Computed values

MACE-MPA-0 (machine-learned potential) gives Sn_Ga in tetragonal Pt₂NiGa [P4/mmm, no. 123] (1 in 8) a substitution energy of 0.52 eV. PBEsol gives Hg_Zn (site 3 of 3) in monoclinic MgCd₂Zn₃Te₆ [Pm, no. 6] (1 in 12) a substitution energy of 0.43 eV. MACE-MPA-0+D3(BJ) (machine-learned potential) predicts that Ge substituting for Si (site 5 of 5) in Ti3Si5C8 [Cm] (1 in 10) has a substitution energy of 1.29 eV. PBEsol gives N substituting for O (site 2 of 2) in Mg2WMoO6 [R3] (1 in 24) (remark: doubtful: the cell isn't fully relaxed) a substitution energy of 2.05 eV. MACE-MPA-0 (machine-learned potential) predicts that Sb_S in monoclinic Cu₂Al₂STe₃ [C2, no. 5] (1 in 4) has a substitution energy of 1.77 eV. PBEsol predicts that Pd substituting for Rh in Ca4RhAg3 [R-3m] (1 in 4) has a substitution energy of -0.69 eV. HSE06 gives Mn_Fe in tetragonal FeRh₃Al₂ [P4/mmm, no. 123] (1 in 4) a substitution energy of -0.64 eV. PBEsol predicts that Sb_S (next to 5 Pb and 1 Sr) in orthorhombic SrPb₃S₄ [Cmmm, no. 65] (1 in 16) has a substitution energy of 2.48 eV. HSE06 gives Ti_Ta in tetragonal Ta₂Si (ditantalum silicide) [I4/mcm, no. 140] (1 in 16) a substitution energy of -0.24 eV. vdW-DF2 gives Cu_Ag (3-fold site) in trigonal Ag₅Bi₂O₆ [P3̄1m, no. 162] (1 in 15) (remark: doubtful: it includes the strain energy of another functional's geometry) a substitution energy of -0.45 eV. r²SCAN+D3(BJ)-ATM+SOC predicts that Ba_Sr in tetragonal SrCuIn₃ [I4mm, no. 107] (1 in 5) (remark: doubtful: it includes the strain energy of another functional's geometry) has a substitution energy of -0.08 eV. HSE06+D3(BJ) gives Cl substituting for I in NbSe2IBr [P-1] (1 in 6) a substitution energy of -0.41 eV. HSE06 gives In_Ta in orthorhombic TaPd₂ [Immm, no. 71] (1 in 9) (remark: doubtful: it includes the strain energy of another functional's geometry) a substitution energy of 0.19 eV. r²SCAN+SOC gives P_S in monoclinic Ag₂HgGeSTe₃ [Cm, no. 8] (1 in 4) (remark: doubtful: it includes the strain energy of another functional's geometry) a substitution energy of 1.07 eV. r²SCAN gives Sb_Ru (site 2 of 3) in triclinic Ca₂Ru₃O₈ [P1, no. 1] (1 in 6) (remark: doubtful) a substitution energy of -1.74 eV. MACE-MPA-0+D3(BJ) (machine-learned potential) gives Mg substituting for Zr in BaZrO3 [I4/mcm] (1 in 8) a substitution energy of 6.09 eV. HSE06 gives W_Mo (next to 2 N) in tetragonal Ta₃Mo₃CN₃ [P4mm, no. 99] (1 in 12) a substitution energy of 0.30 eV. PET-OMAD-S+D3(BJ) (machine-learned potential) predicts that Al_Zn (site 2 of 4) in triclinic Hg₂Zn₄S₃Se₃ [P1, no. 1] (1 in 8) has a substitution energy of -0.09 eV. r²SCAN+rVV10 gives Hf_Ti in monoclinic Ti₂Mo₃Si₃ [C2/c, no. 15] (1 in 8) (remark: doubtful: it includes the strain energy of another functional's geometry) a substitution energy of 0.29 eV. r²SCAN+rVV10 predicts that Co_Rh in hexagonal La₇Rh₃ [P6₃mc, no. 186] (1 in 12) (remark: doubtful: it includes the strain energy of another functional's geometry) has a substitution energy of 1.81 eV. SCAN+rVV10 predicts that Ga_Al (site 1 of 4) in trigonal SrLa₃Al₈ [P3m1, no. 156] (1 in 24) (remark: doubtful: it includes the strain energy of another functional's geometry) has a substitution energy of -0.24 eV. r²SCAN predicts that Se_Te (site 1 of 2) in monoclinic Cu₂ZnSiSTe₃ [Cm, no. 8] (1 in 12) has a substitution energy of -0.36 eV. r²SCAN+SOC predicts that Zr_Sc (next to 1 Pd, 4 Rh and 3 Zn) in rhombohedral Sc₄Rh₂PdZn [R3̄m, no. 166] (1 in 16) (remark: doubtful: it includes the strain energy of another functional's geometry) has a substitution energy of 0.40 eV. SevenNet-0 (machine-learned potential) predicts that F_S (site 2 of 3) in trigonal Hf₃Ta₂S₃Se₇ [P3m1, no. 156] (1 in 9) (remark: doubtful: it includes the strain energy of another functional's geometry) has a substitution energy of -1.95 eV.